First-principles data

HSE06 hybrid DFT predicts that ordered TaSi1.5Ge0.5 (Amm2) has a theoretical band gap of 0.00 eV. In the lab, TaSi1.5Ge0.5 (alloy) shows a band gap of 0 eV (metallic, no gap). HSE06 hybrid DFT predicts that a (100)-oriented surface of hafnium selenide HfSe (I41md) (t_film = 10.6 Å) has a theoretical band gap of 0.26 eV.